First-principles data

[detailed balance with unit sticking on r2SCAN+rVV10//rev-vdW-DF2] CH₃C(O)CHCCH₂* on Si-terminated NiSi₂(111) (remark: the same calculation in rev-vdW-DF2 missed its lab check on binding energies): log10 of the desorption rate constant in s⁻¹ (200 °C) = -13.0, log10 of the desorption rate constant in s⁻¹ (300 °C) = -7.2, log10 of the desorption rate constant in s⁻¹ (400 °C) = -3.2
[detailed balance with unit sticking on optB88-vdW//rev-vdW-DF2] AlH₂Br* on γ-TiAl(110) with Al termination (remark: the same calculation in rev-vdW-DF2 missed its lab check on binding energies; a bond is so stretched that an adsorbate may be little more than its pieces): log10 of the desorption rate constant in s⁻¹ (200 °C) = -4.3, log10 of the desorption rate constant in s⁻¹ (300 °C) = -0.6, log10 of the desorption rate constant in s⁻¹ (400 °C) = 2.0
[detailed balance with unit sticking on r2SCAN+rVV10//rev-vdW-DF2] NO/W(110) (remark: the same calculation in rev-vdW-DF2 missed its lab check on binding energies; some starts fell apart, so it may be short-lived): log10 of the desorption rate constant in s⁻¹ (200 °C) = -24.6, log10 of the desorption rate constant in s⁻¹ (300 °C) = -17.3, log10 of the desorption rate constant in s⁻¹ (400 °C) = -12.3
[detailed balance with unit sticking on r2SCAN+rVV10//rev-vdW-DF2] AlH₃(N(CH₃)₃) adsorbed on Al/Ir-terminated IrAl(110) (remark: the same calculation in rev-vdW-DF2 missed its lab check on binding energies): log10 of the desorption rate constant in s⁻¹ (200 °C) = -27.2, log10 of the desorption rate constant in s⁻¹ (300 °C) = -19.5, log10 of the desorption rate constant in s⁻¹ (400 °C) = -14.2
[detailed balance with unit sticking on optB88-vdW//rev-vdW-DF2] AlH₂(1,1,1,5,5,5-hexafluoro-2,4-pentanedionate) on the Ru(0001) surface, hfac: hexafluoroacetylacetonate (remark: the same calculation in rev-vdW-DF2 missed its lab check on binding energies; some starts fell apart, so it may be short-lived): log10 of the desorption rate constant in s⁻¹ (200 °C) = -20.1, log10 of the desorption rate constant in s⁻¹ (300 °C) = -13.2, log10 of the desorption rate constant in s⁻¹ (400 °C) = -8.5
[detailed balance with unit sticking on RPBE//rev-vdW-DF2] atomic Cl adsorbed on Al/Sc-terminated Al3Sc(111) (remark: the same calculation in rev-vdW-DF2 missed its lab check on binding energies): log10 of the desorption rate constant in s⁻¹ (200 °C) = -23.1, log10 of the desorption rate constant in s⁻¹ (300 °C) = -16.6, log10 of the desorption rate constant in s⁻¹ (400 °C) = -12.1
[detailed balance with unit sticking on optB88-vdW//rev-vdW-DF2] adsorbate cyclo[CH(SiI₃)CHCHCHCH] on a CoSi(100) slab with Co and Si both in the terminating layer (remark: the same calculation in rev-vdW-DF2 missed its lab check on binding energies): log10 of the desorption rate constant in s⁻¹ (200 °C) = -4.4, log10 of the desorption rate constant in s⁻¹ (300 °C) = -0.3, log10 of the desorption rate constant in s⁻¹ (400 °C) = 2.6
[detailed balance with unit sticking on RPBE//rev-vdW-DF2] SiO adsorbed on the Si-terminated C54 TiSi₂(111) surface (remark: the same calculation in rev-vdW-DF2 missed its lab check on binding energies): log10 of the desorption rate constant in s⁻¹ (200 °C) = -0.9, log10 of the desorption rate constant in s⁻¹ (300 °C) = 2.1, log10 of the desorption rate constant in s⁻¹ (400 °C) = 4.2
[detailed balance with unit sticking on rev-vdW-DF2] adsorbed CH₃N(CH₃)CH₂CHNCH₃ on Ni/Si-terminated NiSi(111) (remark: this method missed its lab check on binding energies): log10 of the desorption rate constant in s⁻¹ (200 °C) = -8.3, log10 of the desorption rate constant in s⁻¹ (300 °C) = -3.4, log10 of the desorption rate constant in s⁻¹ (400 °C) = 0.1
[detailed balance with unit sticking on r2SCAN+rVV10//rev-vdW-DF2] CH₃CH₂CH₂CH₃* on Si-terminated Mo₃Si(110) (remark: the same calculation in rev-vdW-DF2 missed its lab check on binding energies): log10 of the desorption rate constant in s⁻¹ (200 °C) = 11.5, log10 of the desorption rate constant in s⁻¹ (300 °C) = 12.2, log10 of the desorption rate constant in s⁻¹ (400 °C) = 12.6
[detailed balance with unit sticking on RPBE//rev-vdW-DF2] CoF₂* on Si-terminated CoSi₂(111) (remark: the same calculation in rev-vdW-DF2 missed its lab check on binding energies; some starts fell apart, so it may be short-lived): log10 of the desorption rate constant in s⁻¹ (200 °C) = -5.5, log10 of the desorption rate constant in s⁻¹ (300 °C) = -1.7, log10 of the desorption rate constant in s⁻¹ (400 °C) = 1.0
[detailed balance with unit sticking on optB88-vdW//rev-vdW-DF2] CH₃CH₂CHCH₂/Mo(110) (remark: the same calculation in rev-vdW-DF2 missed its lab check on binding energies): log10 of the desorption rate constant in s⁻¹ (200 °C) = -1.1, log10 of the desorption rate constant in s⁻¹ (300 °C) = 2.3, log10 of the desorption rate constant in s⁻¹ (400 °C) = 4.6